First-principles data

crystal	symmetry	functional	computed band gap [eV]	measured
titanium oxide TiO2	P3221	GW (G0W0 from PBE)	5.64	TiO2 (phase not stated): band gap 3.2 eV (bulk)